Calculated properties

| formula | system | functional | remark | net growth per cycle of ruthenium at a deposition temperature of 100 °C [atoms/nm²] |
|---|---|---|---|---|
| thermal ALD of Ru on Ru(0001) using RuF5 and HCHO | doses: 10 Pa for 2 s then 100 Pa for 10 s, with 5 s purges | a mean-field microkinetic model on r2SCAN+rVV10//rev-vdW-DF2 (worse than guessing on published processes) | this model missed its lab check; no growth of Ru; that may be false, as this functional puts deposition too far uphill | 0.014 |